crystal; space group; theory; formation energy from the elements [eV per atom]
Ti₂Se₃Te; P-6m2; rVV10; -0.83